DFT results

Formula; Symmetry; System; Functional; Remark; Result
GeSe5Y5; C2/m; -; r²SCAN+rVV10; -; bulk modulus 67 GPa
Y2ZnSnGe; Pmmn; 119Sn Mössbauer spectrum; r²SCAN; -; "isomer shift against CaSnO3 or SnO2 (Sn) 1.85 mm/s; quadrupole splitting (Sn) -0.31 mm/s; field gradient Vzz (Sn) 3.40 ×10²¹ V/m²; field gradient's asymmetry (Sn) 0.85"
Cl6CuMn; C2/m; -; r²SCAN+U+rVV10; -; volume 23 Å³ per atom
Cu4Ga3La2Zn; P-4m2; -; r²SCAN; -; "colour CIELAB (L*) 79; colour CIELAB (a*) 4; colour CIELAB (b*) 5; colour CIELAB (C*) 6"
ordered Ba0.5Ca0.5P2O6; P2_1/c; -; r²SCAN; -; volume 14 Å³ per atom
Fe2Sb3; R-3c; -; r²SCAN; -; "shear modulus 44.9 GPa; Young's modulus 111 GPa; Poisson ratio 0.23; density 7.59 g/cm³; hydrostatic bulk modulus 69.1 GPa; universal anisotropy index 0.52"
Mo14NbZr; Cmmm; -; r²SCAN; -; "absorption of a small sphere in water (400 to 700 nm) 9.6 μm²/μm³; absorption of a small sphere in water (700 to 1350 nm) 3.7 μm²/μm³"
Cs3Mn2Br7; I4/mmm; -; r²SCAN+U+rVV10; -; calculated band gap 3.8 eV
GaZr4Se8; R-3m; -; r²SCAN+rVV10; -; "states at the Fermi level per eV per atom of its element (Ga 4s) 0.097; states at the Fermi level per eV per atom of its element (Ga 4p) 0.014; states at the Fermi level per eV per atom of its element (Zr 4d) 0.80; states at the Fermi level per eV per atom of its element (Se 4p) 0.096"
Sc8FeSn2; Immm; -; r²SCAN; -; "resistivity times mean free path along worst axis 34.5 ×10⁻¹⁶ Ω m²; spin polarisation of current 13 %"
CoMg2Sc3; Cmmm; -; r²SCAN; -; states at the Fermi level 1.02 per eV per atom
C8H7Cl2N3S; P-1; -; r²SCAN+rVV10; -; "electrons per atom (filled shells, S 3p) 4.4; band centre from the valence band top (filled shells, S 3p) -1.48 eV; electrons per atom (filled shells, Cl 3p) 5.1; band centre from the valence band top (filled shells, Cl 3p) -3.76 eV"
Ca3La3Sn4; Amm2; -; r²SCAN; -; "mean Bader charge (Ca) 1.28 e; mean Bader charge (La) 1.04 e; mean Bader charge (Sn) -1.74 e"
AsAu3Ba2; Fmmm; -; r²SCAN; -; states at Fermi level with spin-orbit coupling 0.34 per eV per atom
Ag3GeMg2; P6_3/mmc; -; r²SCAN; -; "interband ε2 (3 eV) 11; interband ε2 (5 eV) 3.9"
In5NiRh4; P4/mmm; -; r²SCAN; metallic, and in good metals electrons carry most of the heat; "bulk over shear modulus 2.80; longitudinal sound speed 4.76 km/s; transverse sound speed 2.34 km/s; mean sound speed 2.63 km/s; Debye temperature 309 K; minimum lattice thermal conductivity 0.82 W/(m K)"